Computed values

formula & symmetry & system & functional & remark & result \\
\hline
CuCo2Si2 & No. 127 & Rh dopant on a Co site, 1 out of 12 & HISS & - & density of states within about 0.4 eV of the Fermi energy 0.185 states/eV per atom \\
SrYCr2O8 & I-4m2 & - & DFT (LDA) & - & density of states within about 0.4 eV of the Fermi energy 0.532 states/eV per atom; spin polarization ratio near the Fermi energy 30.47 %; largest atomic spin magnetic moment 0.268 Bohr magnetons \\
K2NiF4-type VSr2O4 & - & Ga dopant on a vanadium site, 1 out of 5 & DFT-PBEsol & - & density of states within about 0.4 eV of the Fermi energy 0.256 states/eV per atom; spin polarization ratio near the Fermi energy 59.29 %; M_tot per cell 2.416 Bohr magnetons; largest atomic spin magnetic moment 0.466 Bohr magnetons \\
Co4FeHf & No. 216 & neutral Fe on the Hf site, supercell size: 24 atoms & r2SCAN+rVV10 & - & density of states within about 0.4 eV of the Fermi energy 0.904 states/eV per atom; spin polarization ratio near the Fermi energy -60.73 %; M_tot per cell 39.35 Bohr magnetons; largest atomic spin magnetic moment 3.116 Bohr magnetons \\
SnVHf2S8 & No. 10 & - & rVV10 & - & density of states within about 0.4 eV of the Fermi energy 0.328 states/eV per atom; spin polarization ratio near the Fermi energy 71.88 %; polycrystalline shear modulus in the Voigt-Reuss-Hill approximation 22.54 GPa; VRH Young's modulus 56.46 GPa; largest atomic spin magnetic moment 1.029 Bohr magnetons; ν (Hill average) 0.252 \\
L12 Pt3In & Pm-3m & Cu substituting for In, 1 in 8 & DFT-PBEsol & - & density of states within about 0.4 eV of the Fermi energy 0.763 states/eV per atom \\
Ta3Mo3CN3 & P4mm & V substituting for Mo (next to 2 N), 1 in 12 & HISS & - & density of states within about 0.4 eV of the Fermi energy 0.289 states/eV per atom \\
anti-rutile Ti2N & - & - & PBEsol+SOC & - & density of states within about 0.4 eV of the Fermi energy 0.503 states/eV per atom \\
NiCoTaSi3 & No. 160 & - & optB88-vdW & doubtful: the average over energy may be far from the value at the Fermi level itself, and can even change the other way & density of states within about 0.4 eV of the Fermi energy 0.253 states/eV per atom \\
Ni2As & No. 225 & Fe dopant on a Ni site, 1 out of 16 & DFT-r2SCAN & - & density of states within about 0.4 eV of the Fermi energy 0.713 states/eV per atom; largest atomic spin magnetic moment 2.356 Bohr magnetons \\
Nb2Ti3Ge3 & No. 193 & Ta dopant on a Ti site, 1 out of 12 & OFR2 & - & density of states within about 0.4 eV of the Fermi energy 0.723 states/eV per atom \\
Ni3Pt4Cr & No. 12 & Au dopant on a Ni site (next to 4 Ni and 8 Pt), 1 out of 12 & DFT-r2SCAN & - & density of states within about 0.4 eV of the Fermi energy 0.887 states/eV per atom; spin polarization ratio near the Fermi energy -21.95 %; M_tot per cell 24.34 Bohr magnetons; largest atomic spin magnetic moment 2.870 Bohr magnetons \\
RuTiGe & No. 62 & - & DFT-r2SCAN & - & density of states within about 0.4 eV of the Fermi energy 0.458 states/eV per atom \\
Sc2PAs & No. 166 & neutral Li in an interstitial position, supercell size: 28 atoms & DFT-HSE06 & - & density of states within about 0.4 eV of the Fermi energy 0.113 states/eV per atom \\
Al2WTi3C2 & No. 156 & neutral C vacancy defect (next to 6 Ti), supercell size: 32 atoms & DFT-r2SCAN & - & density of states within about 0.4 eV of the Fermi energy 0.463 states/eV per atom \\
Ga2Pt9Ta & No. 123 & neutral N in an interstitial position, supercell size: 24 atoms & WC & - & density of states within about 0.4 eV of the Fermi energy 0.456 states/eV per atom \\
ZrNiCuAl & P-3m1 & - & HSE03 & - & density of states within about 0.4 eV of the Fermi energy 0.437 states/eV per atom \\
Bi2PdRhBa & No. 2 & Sb dopant on a Bi site (5-fold site), 1 out of 12 & DFT-PBEsol & - & density of states within about 0.4 eV of the Fermi energy 0.588 states/eV per atom \\
Zn2BaGeSi & No. 107 & La dopant on a Ba site, 1 out of 5 & DFT-HSE06 & - & density of states within about 0.4 eV of the Fermi energy 0.185 states/eV per atom \\
Sc6SiS5 & No. 12 & - & DFT-HSE06 & - & density of states within about 0.4 eV of the Fermi energy 0.350 states/eV per atom \\
MoZr3Hf2N6 & No. 157 & - & v2-sregTM & - & density of states within about 0.4 eV of the Fermi energy 0.366 states/eV per atom \\
CuO & P42/mmc & P substituting for O, 25% P & MS-B86bl & - & density of states within about 0.4 eV of the Fermi energy 0.318 states/eV per atom \\
TiHfGe & No. 139 & neutral B in an interstitial position, supercell size: 30 atoms & DFT-r2SCAN & - & density of states within about 0.4 eV of the Fermi energy 0.688 states/eV per atom \\
V5Ta5Si6 & No. 38 & neutral N in an interstitial position, supercell size: 32 atoms & HISS & - & density of states within about 0.4 eV of the Fermi energy 0.398 states/eV per atom \\
RuSrSi3 & No. 107 & As dopant on a Si site (4-fold site), 1 out of 27 & AM05 & - & density of states within about 0.4 eV of the Fermi energy 0.499 states/eV per atom \\
Ca6TaO8 & I4/mmm & F substituting for O (6-fold site), 1 in 16 & DFT-r2SCAN & - & density of states within about 0.4 eV of the Fermi energy 0.338 states/eV per atom \\
Pt5SnSb & P4/mmm & In substituting for Sb, 1 in 4 & DFT-PBEsol & - & density of states within about 0.4 eV of the Fermi energy 0.320 states/eV per atom \\
Pd4Nb & No. 87 & neutral Pd vacancy defect, supercell size: 40 atoms & vdW-DF2 & - & density of states within about 0.4 eV of the Fermi energy 0.752 states/eV per atom \\
Pt5Co3Fe2 & No. 123 & Ir dopant on a Pt site (site 1 of 3), doped with 20% iridium & DFT-PBEsol & - & density of states within about 0.4 eV of the Fermi energy 1.175 states/eV per atom; spin polarization ratio near the Fermi energy -24.76 %; M_tot per cell 10.57 Bohr magnetons; largest atomic spin magnetic moment 2.873 Bohr magnetons \\
RuO2 & No. 205 & Cu dopant on a Ru site, 1 out of 8 & DFT-HSE06 & - & density of states within about 0.4 eV of the Fermi energy 0.350 states/eV per atom \\
Sn2RhHf6 & No. 189 & neutral Sn on the Hf site (13-fold site), supercell size: 27 atoms & DFT-r2SCAN & - & density of states within about 0.4 eV of the Fermi energy 0.694 states/eV per atom \\
BiCuAu5 & No. 123 & Ge dopant on a Bi site, 1 out of 4 & DFT-PBEsol & - & density of states within about 0.4 eV of the Fermi energy 0.354 states/eV per atom \\